Relaxed structures from a DFT study of the ligand transfer O* + NbCl5 → O-NbCl4* + Cl*, which hands Cl to a top Sn atom (originally bonded to 5 O) on bare rutile SnO2(110)

They can include metastable forms and reference structures, such as a clean host or a free molecule. Learned potentials proposed many of the starting structures, and made any amorphous part.

A slab (Cl5NbO96Sn48), relaxed in r2SCAN+rVV10 with the first 72 atoms held:
150
Lattice="11.7086 0 0 4.0184 10.9974 0 0 0 30" pbc="T T F"
O 7.163 0.916 6
O 9.784 2.749 6
O 12.405 4.582 6
O 3.318 6.415 6
O 5.939 8.248 6
O 8.56 10.081 6
Sn 5.852 0 7.164
Sn 8.473 1.833 7.164
Sn 11.095 3.666 7.164
Sn 13.716 5.498 7.164
Sn 4.628 7.331 7.164
Sn 7.25 9.164 7.164
O 9.682 0.104 7.285
O 4.644 1.728 7.286
O 12.303 1.937 7.285
O 7.265 3.561 7.286
O 3.216 3.77 7.285
O 9.886 5.394 7.286
O 5.837 5.603 7.285
O 12.507 7.226 7.286
O 8.458 7.436 7.285
O 3.42 9.059 7.286
O 11.079 9.269 7.285
O 6.041 10.892 7.286
Sn 11.706 0 7.57
Sn 2.619 1.833 7.57
Sn 5.24 3.666 7.57
Sn 7.861 5.498 7.57
Sn 10.482 7.331 7.57
Sn 13.104 9.164 7.57
O 7.163 0.916 8.616
O 9.784 2.749 8.616
O 12.405 4.582 8.616
O 3.318 6.415 8.616
O 5.939 8.248 8.616
O 8.56 10.08 8.616
O 11.706 0 9.556
O 2.619 1.833 9.556
O 5.24 3.666 9.556
O 7.861 5.499 9.556
O 10.482 7.332 9.556
O 13.103 9.165 9.556
Sn 7.163 0.916 10.634
Sn 9.784 2.749 10.634
Sn 12.405 4.582 10.634
Sn 3.317 6.415 10.634
Sn 5.939 8.248 10.634
Sn 8.56 10.081 10.634
O 9.226 0.756 10.745
O 5.099 1.077 10.744
O 11.847 2.589 10.745
O 7.72 2.91 10.744
O 2.76 4.421 10.745
O 10.341 4.743 10.744
O 5.381 6.254 10.745
O 12.962 6.576 10.744
O 8.002 8.087 10.745
O 3.875 8.409 10.744
O 10.623 9.92 10.745
O 6.496 10.242 10.744
Sn 1.308 0.916 10.898
Sn 3.929 2.749 10.898
Sn 6.551 4.582 10.898
Sn 9.172 6.415 10.898
Sn 11.793 8.248 10.898
Sn 14.414 10.081 10.898
O 11.706 0 12.166
O 2.619 1.833 12.166
O 5.24 3.666 12.166
O 7.861 5.498 12.166
O 10.482 7.331 12.166
O 13.104 9.164 12.166
O 7.177 0.942 12.724
O 12.393 4.547 12.747
O 3.312 6.385 12.717
O 5.937 8.261 12.717
O 8.551 10.092 12.715
O 9.812 2.743 12.758
Sn 5.864 0.003 13.964
Sn 13.696 5.483 14.008
Sn 4.624 7.328 13.97
Sn 7.253 9.162 13.989
O 9.639 0.147 14.145
Sn 8.498 1.847 14.052
O 7.311 3.515 14.125
Sn 11.085 3.661 14.103
O 5.803 5.667 14.118
O 12.541 7.169 14.132
O 8.418 7.497 14.133
O 3.454 8.994 14.102
O 11.04 9.325 14.13
O 4.675 1.675 14.162
Sn 2.621 1.828 14.228
O 12.281 1.976 14.204
Sn 5.258 3.674 14.203
O 3.183 3.809 14.182
O 9.922 5.348 14.158
O 6.084 10.84 14.157
Sn 15.712 10.984 14.214
Sn 7.868 5.501 14.258
Sn 10.484 7.332 14.253
Sn 13.101 9.154 14.251
O 7.126 0.908 15.317
O 3.327 6.432 15.308
O 5.933 8.259 15.333
O 8.561 10.086 15.323
O 9.773 2.742 15.436
O 12.425 4.599 15.384
O 5.308 3.703 16.204
O 4.012 10.88 16.216
O 2.663 1.769 16.312
O 7.838 5.539 16.275
O 10.461 7.383 16.269
O 13.113 9.113 16.27
Sn 7.159 0.909 17.299
Sn 3.331 6.42 17.287
Sn 5.938 8.251 17.318
Sn 8.575 10.057 17.302
O 9.163 0.744 17.443
O 11.874 2.598 17.43
O 2.787 4.45 17.422
Sn 12.423 4.569 17.427
Sn 1.222 0.866 17.523
Sn 9.778 2.736 17.548
Sn 4.017 2.802 17.488
O 7.683 2.837 17.494
O 10.404 4.707 17.487
O 5.091 1.023 17.607
O 5.348 6.303 17.603
O 13.046 6.524 17.591
O 7.949 8.148 17.625
O 3.925 8.359 17.625
O 10.578 9.983 17.624
O 6.547 10.231 17.636
Sn 6.581 4.582 17.735
Sn 9.197 6.388 17.71
Sn 11.801 8.228 17.72
Sn 14.375 10.068 17.724
O 0.029 0.012 18.832
O 5.175 3.649 18.839
O 2.57 1.995 18.937
O 7.865 5.511 18.895
O 10.486 7.325 18.884
O 13.093 9.153 18.905
Cl 9.692 2.65 19.906
Cl 12.759 4.397 19.997
Nb 2.506 2.42 20.736
Cl 3.982 0.745 21.274
Cl 0.744 1.593 21.824
Cl 3.662 3.999 21.879

A slab (Cl5NbO96Sn48), relaxed in r2SCAN+rVV10 with the first 72 atoms held:
150
Lattice="11.7086 0 0 4.0184 10.9974 0 0 0 30" pbc="T T F"
O 7.163 0.916 6
O 9.784 2.749 6
O 12.405 4.582 6
O 3.318 6.415 6
O 5.939 8.248 6
O 8.56 10.081 6
Sn 5.852 0 7.164
Sn 8.473 1.833 7.164
Sn 11.095 3.666 7.164
Sn 13.716 5.498 7.164
Sn 4.628 7.331 7.164
Sn 7.25 9.164 7.164
O 9.682 0.104 7.285
O 4.644 1.728 7.286
O 12.303 1.937 7.285
O 7.265 3.561 7.286
O 3.216 3.77 7.285
O 9.886 5.394 7.286
O 5.837 5.603 7.285
O 12.507 7.226 7.286
O 8.458 7.436 7.285
O 3.42 9.059 7.286
O 11.079 9.269 7.285
O 6.041 10.892 7.286
Sn 11.706 0 7.57
Sn 2.619 1.833 7.57
Sn 5.24 3.666 7.57
Sn 7.861 5.498 7.57
Sn 10.482 7.331 7.57
Sn 13.104 9.164 7.57
O 7.163 0.916 8.616
O 9.784 2.749 8.616
O 12.405 4.582 8.616
O 3.318 6.415 8.616
O 5.939 8.248 8.616
O 8.56 10.08 8.616
O 11.706 0 9.556
O 2.619 1.833 9.556
O 5.24 3.666 9.556
O 7.861 5.499 9.556
O 10.482 7.332 9.556
O 13.103 9.165 9.556
Sn 7.163 0.916 10.634
Sn 9.784 2.749 10.634
Sn 12.405 4.582 10.634
Sn 3.317 6.415 10.634
Sn 5.939 8.248 10.634
Sn 8.56 10.081 10.634
O 9.226 0.756 10.745
O 5.099 1.077 10.744
O 11.847 2.589 10.745
O 7.72 2.91 10.744
O 2.76 4.421 10.745
O 10.341 4.743 10.744
O 5.381 6.254 10.745
O 12.962 6.576 10.744
O 8.002 8.087 10.745
O 3.875 8.409 10.744
O 10.623 9.92 10.745
O 6.496 10.242 10.744
Sn 1.308 0.916 10.898
Sn 3.929 2.749 10.898
Sn 6.551 4.582 10.898
Sn 9.172 6.415 10.898
Sn 11.793 8.248 10.898
Sn 14.414 10.081 10.898
O 11.706 0 12.166
O 2.619 1.833 12.166
O 5.24 3.666 12.166
O 7.861 5.498 12.166
O 10.482 7.331 12.166
O 13.104 9.164 12.166
O 7.133 0.918 12.716
O 9.827 2.753 12.726
O 3.303 6.41 12.725
O 5.937 8.298 12.74
O 12.412 4.559 12.751
O 8.518 10.103 12.752
Sn 8.471 1.84 13.946
Sn 13.696 5.494 14.043
Sn 4.634 7.34 13.99
Sn 9.855 10.989 14.026
O 9.632 0.158 14.089
O 7.308 3.512 14.117
Sn 11.109 3.684 14.069
O 3.185 3.822 14.146
O 5.807 5.667 14.102
O 12.538 7.177 14.147
O 8.417 7.491 14.137
O 3.441 9.007 14.141
Sn 7.247 9.165 14.088
O 11.031 9.324 14.112
O 4.684 1.689 14.171
Sn 2.637 1.851 14.208
O 12.279 1.978 14.232
Sn 5.254 3.689 14.223
O 9.92 5.342 14.151
Sn 13.083 9.166 14.234
Sn 15.694 10.986 14.19
Sn 7.86 5.507 14.252
Sn 10.475 7.335 14.254
O 6.06 10.865 14.252
O 7.198 0.92 15.313
O 9.762 2.713 15.318
O 3.346 6.394 15.304
O 12.412 4.574 15.436
O 5.914 8.229 15.379
O 8.577 10.091 15.399
O 5.294 3.734 16.236
O 13.031 9.226 16.245
O 15.565 10.981 16.223
O 2.677 1.927 16.287
O 7.839 5.496 16.267
O 10.466 7.358 16.262
Sn 1.246 0.937 17.281
Sn 7.177 0.922 17.297
Sn 9.759 2.768 17.298
Sn 3.312 6.404 17.282
O 5.133 1.103 17.439
Sn 5.908 8.265 17.43
O 3.848 8.375 17.431
O 6.467 10.27 17.381
O 11.787 2.569 17.495
O 2.768 4.439 17.514
Sn 12.382 4.615 17.548
O 10.317 4.676 17.491
O 13.032 6.578 17.457
O 7.933 8.15 17.509
Sn 8.558 10.096 17.455
Sn 4.032 2.824 17.59
O 7.744 2.849 17.602
O 5.302 6.304 17.623
O 10.62 10.019 17.585
O 9.231 0.817 17.675
Sn 6.562 4.62 17.735
Sn 9.15 6.438 17.697
Sn 11.777 8.248 17.709
Sn 14.348 10.022 17.656
O 4.246 10.88 18.81
O 5.245 3.638 18.888
O 7.857 5.527 18.895
O 10.466 7.344 18.863
O 13.111 9.157 18.894
O 2.407 1.495 19.006
Cl 12.454 4.596 19.895
Cl 8.365 10.376 19.872
Cl 5.659 8.595 19.965
Nb 1.682 0.166 20.121
Cl 11.84 1.492 21.177
Cl 6.463 10.744 22.268

A slab (Cl5NbO96Sn48), relaxed in r2SCAN+rVV10 with the first 72 atoms held:
150
Lattice="11.7086 0 0 4.0184 10.9974 0 0 0 30" pbc="T T F"
O 7.163 0.916 6
O 9.784 2.749 6
O 12.405 4.582 6
O 3.318 6.415 6
O 5.939 8.248 6
O 8.56 10.081 6
Sn 5.852 0 7.164
Sn 8.473 1.833 7.164
Sn 11.095 3.666 7.164
Sn 13.716 5.498 7.164
Sn 4.628 7.331 7.164
Sn 7.25 9.164 7.164
O 9.682 0.104 7.285
O 4.644 1.728 7.286
O 12.303 1.937 7.285
O 7.265 3.561 7.286
O 3.216 3.77 7.285
O 9.886 5.394 7.286
O 5.837 5.603 7.285
O 12.507 7.226 7.286
O 8.458 7.436 7.285
O 3.42 9.059 7.286
O 11.079 9.269 7.285
O 6.041 10.892 7.286
Sn 11.706 0 7.57
Sn 2.619 1.833 7.57
Sn 5.24 3.666 7.57
Sn 7.861 5.498 7.57
Sn 10.482 7.331 7.57
Sn 13.104 9.164 7.57
O 7.163 0.916 8.616
O 9.784 2.749 8.616
O 12.405 4.582 8.616
O 3.318 6.415 8.616
O 5.939 8.248 8.616
O 8.56 10.08 8.616
O 11.706 0 9.556
O 2.619 1.833 9.556
O 5.24 3.666 9.556
O 7.861 5.499 9.556
O 10.482 7.332 9.556
O 13.103 9.165 9.556
Sn 7.163 0.916 10.634
Sn 9.784 2.749 10.634
Sn 12.405 4.582 10.634
Sn 3.317 6.415 10.634
Sn 5.939 8.248 10.634
Sn 8.56 10.081 10.634
O 9.226 0.756 10.745
O 5.099 1.077 10.744
O 11.847 2.589 10.745
O 7.72 2.91 10.744
O 2.76 4.421 10.745
O 10.341 4.743 10.744
O 5.381 6.254 10.745
O 12.962 6.576 10.744
O 8.002 8.087 10.745
O 3.875 8.409 10.744
O 10.623 9.92 10.745
O 6.496 10.242 10.744
Sn 1.308 0.916 10.898
Sn 3.929 2.749 10.898
Sn 6.551 4.582 10.898
Sn 9.172 6.415 10.898
Sn 11.793 8.248 10.898
Sn 14.414 10.081 10.898
O 11.706 0 12.166
O 2.619 1.833 12.166
O 5.24 3.666 12.166
O 7.861 5.498 12.166
O 10.482 7.331 12.166
O 13.104 9.164 12.166
O 7.126 0.917 12.716
O 9.83 2.749 12.724
O 3.306 6.402 12.726
O 5.941 8.3 12.74
O 12.417 4.556 12.752
O 8.518 10.104 12.757
Sn 8.471 1.837 13.941
Sn 13.697 5.492 14.048
Sn 4.635 7.341 13.986
Sn 9.852 10.985 14.04
O 9.632 0.155 14.094
O 7.313 3.514 14.103
Sn 11.109 3.683 14.067
O 9.921 5.341 14.147
O 5.81 5.669 14.093
O 12.537 7.171 14.139
O 8.417 7.49 14.14
O 3.442 9.007 14.132
Sn 7.25 9.166 14.097
O 11.032 9.322 14.112
O 4.678 1.692 14.194
Sn 2.632 1.845 14.224
O 12.281 1.98 14.231
Sn 5.261 3.691 14.204
O 3.186 3.815 14.174
Sn 13.085 9.161 14.223
O 6.062 10.867 14.25
Sn 15.696 10.987 14.195
Sn 7.862 5.507 14.253
Sn 10.476 7.334 14.253
O 7.194 0.935 15.308
O 9.761 2.715 15.313
O 3.347 6.397 15.307
O 12.412 4.57 15.439
O 5.909 8.227 15.377
O 8.572 10.089 15.414
O 5.333 3.767 16.208
O 13.037 9.187 16.228
O 15.572 10.972 16.222
O 2.66 1.914 16.344
O 7.847 5.492 16.27
O 10.468 7.341 16.259
Sn 1.233 0.898 17.349
Sn 7.169 0.925 17.292
Sn 9.758 2.76 17.293
Sn 3.312 6.409 17.286
O 5.129 1.112 17.428
Sn 5.903 8.274 17.427
O 3.846 8.373 17.443
O 6.464 10.264 17.367
O 11.787 2.548 17.499
Sn 4.08 2.861 17.507
O 2.779 4.439 17.501
Sn 12.387 4.598 17.549
O 10.322 4.666 17.496
O 13.031 6.563 17.482
O 7.919 8.134 17.502
O 10.633 10.012 17.501
Sn 8.562 10.085 17.491
O 9.215 0.812 17.645
O 7.744 2.853 17.608
O 5.306 6.313 17.642
Sn 14.315 10.01 17.628
Sn 6.583 4.637 17.747
Sn 9.154 6.435 17.697
Sn 11.765 8.239 17.704
O 4.11 10.862 18.808
O 5.243 3.647 18.864
O 7.874 5.529 18.912
O 10.468 7.33 18.864
O 13.089 9.153 18.882
O 2.204 1.374 19.219
Cl 12.464 4.504 19.898
Cl 8.557 10.29 19.855
Cl 5.629 8.665 20.024
Nb 1.36 0.174 20.293
Cl 11.387 1.316 21.324
Cl 6.452 10.908 22.305

A slab (Cl5NbO96Sn48), relaxed in r2SCAN+rVV10 with the first 72 atoms held:
150
Lattice="11.7086 0 0 4.0184 10.9974 0 0 0 30" pbc="T T F"
O 7.163 0.916 6
O 9.784 2.749 6
O 12.405 4.582 6
O 3.318 6.415 6
O 5.939 8.248 6
O 8.56 10.081 6
Sn 5.852 0 7.164
Sn 8.473 1.833 7.164
Sn 11.095 3.666 7.164
Sn 13.716 5.498 7.164
Sn 4.628 7.331 7.164
Sn 7.25 9.164 7.164
O 9.682 0.104 7.285
O 4.644 1.728 7.286
O 12.303 1.937 7.285
O 7.265 3.561 7.286
O 3.216 3.77 7.285
O 9.886 5.394 7.286
O 5.837 5.603 7.285
O 12.507 7.226 7.286
O 8.458 7.436 7.285
O 3.42 9.059 7.286
O 11.079 9.269 7.285
O 6.041 10.892 7.286
Sn 11.706 0 7.57
Sn 2.619 1.833 7.57
Sn 5.24 3.666 7.57
Sn 7.861 5.498 7.57
Sn 10.482 7.331 7.57
Sn 13.104 9.164 7.57
O 7.163 0.916 8.616
O 9.784 2.749 8.616
O 12.405 4.582 8.616
O 3.318 6.415 8.616
O 5.939 8.248 8.616
O 8.56 10.08 8.616
O 11.706 0 9.556
O 2.619 1.833 9.556
O 5.24 3.666 9.556
O 7.861 5.499 9.556
O 10.482 7.332 9.556
O 13.103 9.165 9.556
Sn 7.163 0.916 10.634
Sn 9.784 2.749 10.634
Sn 12.405 4.582 10.634
Sn 3.317 6.415 10.634
Sn 5.939 8.248 10.634
Sn 8.56 10.081 10.634
O 9.226 0.756 10.745
O 5.099 1.077 10.744
O 11.847 2.589 10.745
O 7.72 2.91 10.744
O 2.76 4.421 10.745
O 10.341 4.743 10.744
O 5.381 6.254 10.745
O 12.962 6.576 10.744
O 8.002 8.087 10.745
O 3.875 8.409 10.744
O 10.623 9.92 10.745
O 6.496 10.242 10.744
Sn 1.308 0.916 10.898
Sn 3.929 2.749 10.898
Sn 6.551 4.582 10.898
Sn 9.172 6.415 10.898
Sn 11.793 8.248 10.898
Sn 14.414 10.081 10.898
O 11.706 0 12.166
O 2.619 1.833 12.166
O 5.24 3.666 12.166
O 7.861 5.498 12.166
O 10.482 7.331 12.166
O 13.104 9.164 12.166
O 7.143 0.906 12.715
O 9.83 2.749 12.724
O 12.414 4.556 12.749
O 3.308 6.409 12.727
O 5.94 8.285 12.743
O 8.526 10.093 12.75
Sn 8.472 1.837 13.943
Sn 13.7 5.493 14.041
Sn 4.634 7.336 13.996
Sn 9.859 10.988 14.021
O 9.635 0.155 14.105
O 4.692 1.683 14.138
O 7.304 3.506 14.11
Sn 11.114 3.681 14.069
O 3.188 3.825 14.136
O 9.924 5.339 14.143
O 5.805 5.664 14.127
O 12.542 7.178 14.139
O 8.419 7.488 14.149
O 3.444 9.002 14.128
Sn 7.249 9.159 14.075
O 11.033 9.324 14.132
Sn 2.644 1.849 14.193
O 12.279 1.972 14.235
Sn 5.252 3.68 14.241
Sn 13.089 9.162 14.245
O 6.064 10.857 14.239
Sn 15.699 10.978 14.187
Sn 7.864 5.498 14.251
Sn 10.481 7.328 14.256
O 7.194 0.919 15.318
O 9.749 2.722 15.308
O 3.334 6.409 15.314
O 12.414 4.589 15.432
O 5.911 8.253 15.389
O 8.561 10.104 15.397
O 2.714 1.894 16.233
O 15.61 10.928 16.22
O 5.28 3.673 16.258
O 7.847 5.468 16.262
O 10.493 7.343 16.264
O 13.075 9.206 16.264
Sn 1.26 0.964 17.24
Sn 7.189 0.908 17.3
Sn 9.757 2.771 17.285
Sn 3.319 6.389 17.292
O 11.779 2.581 17.392
Sn 5.939 8.222 17.432
Sn 8.588 10.066 17.437
O 5.145 1.062 17.5
O 2.77 4.424 17.515
O 10.32 4.676 17.495
O 13.044 6.559 17.524
O 7.967 8.131 17.457
O 3.878 8.364 17.502
O 7.749 2.832 17.618
Sn 12.39 4.595 17.55
O 5.309 6.275 17.587
O 10.639 9.999 17.588
O 6.489 10.252 17.577
O 9.252 0.812 17.657
Sn 3.991 2.769 17.666
Sn 6.551 4.587 17.726
Sn 9.164 6.42 17.693
Sn 11.807 8.24 17.716
Sn 14.395 10.033 17.694
O 0.297 0.035 18.819
O 2.465 1.551 18.832
O 5.245 3.623 18.904
O 7.839 5.531 18.877
O 10.472 7.348 18.861
O 13.127 9.176 18.909
Cl 12.397 4.399 19.897
Cl 5.806 8.48 19.947
Cl 8.409 10.265 19.935
Nb 1.938 0.039 20.005
Cl 2.873 1.372 21.647
Cl 4.322 10.702 21.617

A slab (Cl5NbO96Sn48), relaxed in r2SCAN+rVV10 with the first 72 atoms held:
150
Lattice="11.7086 0 0 4.0184 10.9974 0 0 0 30" pbc="T T F"
O 7.163 0.916 6
O 9.784 2.749 6
O 12.405 4.582 6
O 3.318 6.415 6
O 5.939 8.248 6
O 8.56 10.081 6
Sn 5.852 0 7.164
Sn 8.473 1.833 7.164
Sn 11.095 3.666 7.164
Sn 13.716 5.498 7.164
Sn 4.628 7.331 7.164
Sn 7.25 9.164 7.164
O 9.682 0.104 7.285
O 4.644 1.728 7.286
O 12.303 1.937 7.285
O 7.265 3.561 7.286
O 3.216 3.77 7.285
O 9.886 5.394 7.286
O 5.837 5.603 7.285
O 12.507 7.226 7.286
O 8.458 7.436 7.285
O 3.42 9.059 7.286
O 11.079 9.269 7.285
O 6.041 10.892 7.286
Sn 11.706 0 7.57
Sn 2.619 1.833 7.57
Sn 5.24 3.666 7.57
Sn 7.861 5.498 7.57
Sn 10.482 7.331 7.57
Sn 13.104 9.164 7.57
O 7.163 0.916 8.616
O 9.784 2.749 8.616
O 12.405 4.582 8.616
O 3.318 6.415 8.616
O 5.939 8.248 8.616
O 8.56 10.08 8.616
O 11.706 0 9.556
O 2.619 1.833 9.556
O 5.24 3.666 9.556
O 7.861 5.499 9.556
O 10.482 7.332 9.556
O 13.103 9.165 9.556
Sn 7.163 0.916 10.634
Sn 9.784 2.749 10.634
Sn 12.405 4.582 10.634
Sn 3.317 6.415 10.634
Sn 5.939 8.248 10.634
Sn 8.56 10.081 10.634
O 9.226 0.756 10.745
O 5.099 1.077 10.744
O 11.847 2.589 10.745
O 7.72 2.91 10.744
O 2.76 4.421 10.745
O 10.341 4.743 10.744
O 5.381 6.254 10.745
O 12.962 6.576 10.744
O 8.002 8.087 10.745
O 3.875 8.409 10.744
O 10.623 9.92 10.745
O 6.496 10.242 10.744
Sn 1.308 0.916 10.898
Sn 3.929 2.749 10.898
Sn 6.551 4.582 10.898
Sn 9.172 6.415 10.898
Sn 11.793 8.248 10.898
Sn 14.414 10.081 10.898
O 11.706 0 12.166
O 2.619 1.833 12.166
O 5.24 3.666 12.166
O 7.861 5.498 12.166
O 10.482 7.331 12.166
O 13.104 9.164 12.166
O 7.116 0.935 12.74
O 9.794 2.761 12.725
O 3.299 6.375 12.726
O 5.948 8.277 12.716
O 12.424 4.567 12.751
O 8.554 10.128 12.752
Sn 4.622 7.336 13.946
Sn 8.463 1.831 13.989
Sn 11.105 3.682 14.044
Sn 7.263 9.176 14.027
Sn 5.852 0.002 14.088
O 9.632 0.154 14.1
O 12.266 1.984 14.148
O 7.307 3.523 14.14
O 9.923 5.348 14.146
Sn 13.693 5.492 14.069
O 5.804 5.669 14.088
O 8.422 7.5 14.112
O 3.451 9.002 14.116
O 11.041 9.326 14.137
Sn 2.596 1.822 14.209
Sn 5.261 3.691 14.19
O 3.185 3.807 14.232
Sn 7.867 5.518 14.233
O 12.544 7.177 14.151
O 6.064 10.842 14.173
Sn 15.698 10.991 14.221
O 4.662 1.7 14.251
Sn 10.482 7.339 14.255
Sn 13.096 9.168 14.252
O 9.794 2.715 15.304
O 3.359 6.424 15.317
O 5.923 8.216 15.313
O 7.19 0.933 15.379
O 12.41 4.573 15.436
O 8.545 10.067 15.4
O 5.311 3.811 16.221
O 7.83 5.587 16.245
O 15.638 10.968 16.233
O 2.512 1.811 16.29
O 10.464 7.356 16.262
O 13.113 9.184 16.267
Sn 3.935 2.815 17.284
Sn 9.796 2.75 17.283
Sn 3.309 6.445 17.297
Sn 5.929 8.237 17.297
Sn 7.157 0.952 17.43
O 5.083 1.114 17.376
O 7.761 2.924 17.432
O 6.46 10.219 17.436
O 11.828 2.586 17.512
O 2.801 4.472 17.491
Sn 12.383 4.613 17.549
O 10.317 4.678 17.462
O 13.033 6.575 17.492
O 10.59 10.008 17.511
Sn 8.546 10.089 17.457
Sn 1.198 0.843 17.581
O 9.206 0.847 17.626
O 7.911 8.125 17.584
O 3.924 8.366 17.602
Sn 6.629 4.625 17.656
O 5.322 6.272 17.673
Sn 9.178 6.43 17.71
Sn 11.778 8.276 17.698
Sn 14.372 10.082 17.736
O 5.277 3.416 18.805
O 7.867 5.489 18.894
O 10.477 7.35 18.864
O 13.078 9.177 18.897
O 4.041 10.982 18.885
O 3.02 1.93 19.018
Cl 12.392 4.529 19.897
Cl 8.351 10.367 19.87
Cl 6.927 1.306 19.973
Nb 4.51 2.157 20.132
Cl 3.828 4.083 21.182
Cl 4.597 1.288 22.276

A slab (Cl5NbO96Sn48), relaxed in r2SCAN+rVV10 with the first 72 atoms held:
150
Lattice="11.7086 0 0 4.0184 10.9974 0 0 0 30" pbc="T T F"
O 7.163 0.916 6
O 9.784 2.749 6
O 12.405 4.582 6
O 3.318 6.415 6
O 5.939 8.248 6
O 8.56 10.081 6
Sn 5.852 0 7.164
Sn 8.473 1.833 7.164
Sn 11.095 3.666 7.164
Sn 13.716 5.498 7.164
Sn 4.628 7.331 7.164
Sn 7.25 9.164 7.164
O 9.682 0.104 7.285
O 4.644 1.728 7.286
O 12.303 1.937 7.285
O 7.265 3.561 7.286
O 3.216 3.77 7.285
O 9.886 5.394 7.286
O 5.837 5.603 7.285
O 12.507 7.226 7.286
O 8.458 7.436 7.285
O 3.42 9.059 7.286
O 11.079 9.269 7.285
O 6.041 10.892 7.286
Sn 11.706 0 7.57
Sn 2.619 1.833 7.57
Sn 5.24 3.666 7.57
Sn 7.861 5.498 7.57
Sn 10.482 7.331 7.57
Sn 13.104 9.164 7.57
O 7.163 0.916 8.616
O 9.784 2.749 8.616
O 12.405 4.582 8.616
O 3.318 6.415 8.616
O 5.939 8.248 8.616
O 8.56 10.08 8.616
O 11.706 0 9.556
O 2.619 1.833 9.556
O 5.24 3.666 9.556
O 7.861 5.499 9.556
O 10.482 7.332 9.556
O 13.103 9.165 9.556
Sn 7.163 0.916 10.634
Sn 9.784 2.749 10.634
Sn 12.405 4.582 10.634
Sn 3.317 6.415 10.634
Sn 5.939 8.248 10.634
Sn 8.56 10.081 10.634
O 9.226 0.756 10.745
O 5.099 1.077 10.744
O 11.847 2.589 10.745
O 7.72 2.91 10.744
O 2.76 4.421 10.745
O 10.341 4.743 10.744
O 5.381 6.254 10.745
O 12.962 6.576 10.744
O 8.002 8.087 10.745
O 3.875 8.409 10.744
O 10.623 9.92 10.745
O 6.496 10.242 10.744
Sn 1.308 0.916 10.898
Sn 3.929 2.749 10.898
Sn 6.551 4.582 10.898
Sn 9.172 6.415 10.898
Sn 11.793 8.248 10.898
Sn 14.414 10.081 10.898
O 11.706 0 12.166
O 2.619 1.833 12.166
O 5.24 3.666 12.166
O 7.861 5.498 12.166
O 10.482 7.331 12.166
O 13.104 9.164 12.166
O 7.192 0.911 12.717
O 9.821 2.748 12.747
O 3.288 6.41 12.724
O 5.931 8.261 12.716
O 8.548 10.088 12.718
O 12.401 4.554 12.759
Sn 5.857 0.003 13.97
Sn 8.494 1.846 14.008
Sn 4.621 7.322 13.964
Sn 7.251 9.161 13.989
O 4.693 1.673 14.103
O 7.307 3.509 14.132
Sn 11.102 3.673 14.102
O 3.19 3.825 14.146
Sn 13.694 5.48 14.051
O 5.798 5.659 14.13
O 12.535 7.168 14.125
O 8.414 7.495 14.134
O 11.03 9.323 14.119
O 9.656 0.148 14.184
Sn 2.636 1.84 14.214
O 12.275 1.972 14.205
O 9.916 5.345 14.159
O 3.459 9.012 14.164
Sn 13.09 9.15 14.203
O 6.075 10.834 14.159
Sn 4.02 10.994 14.228
Sn 5.25 3.665 14.251
Sn 7.86 5.497 14.252
Sn 10.478 7.327 14.258
O 7.144 0.913 15.309
O 3.338 6.446 15.317
O 5.933 8.249 15.322
O 8.552 10.091 15.334
O 9.761 2.736 15.383
O 12.416 4.59 15.436
O 2.73 1.797 16.216
O 13.045 9.113 16.205
O 5.284 3.64 16.269
O 7.82 5.536 16.269
O 10.453 7.368 16.275
O 4.062 10.934 16.312
Sn 7.154 0.905 17.287
Sn 3.326 6.416 17.299
Sn 5.956 8.226 17.301
Sn 8.557 10.082 17.318
O 9.191 0.74 17.422
O 11.83 2.566 17.43
Sn 9.791 2.728 17.425
O 2.792 4.477 17.443
Sn 1.386 0.98 17.524
Sn 12.42 4.583 17.548
O 10.354 4.672 17.486
O 13.044 6.586 17.496
Sn 14.335 10.016 17.487
O 5.129 1.013 17.624
O 7.74 2.814 17.59
O 5.338 6.319 17.625
O 7.964 8.158 17.624
O 3.929 8.397 17.608
O 10.59 9.969 17.608
O 6.489 10.19 17.638
Sn 3.955 2.781 17.723
Sn 6.567 4.567 17.719
Sn 9.188 6.382 17.708
Sn 11.784 8.22 17.736
O 2.598 1.808 18.833
O 13.143 9.222 18.84
O 11.57 0.103 18.938
O 5.254 3.672 18.905
O 7.867 5.493 18.883
O 10.469 7.329 18.894
Cl 12.531 4.632 19.907
Cl 9.835 2.359 19.996
Nb 11.176 0.304 20.734
Cl 4.528 9.329 21.276
Cl 0.857 1.661 21.83
Cl 13.305 10.776 21.872
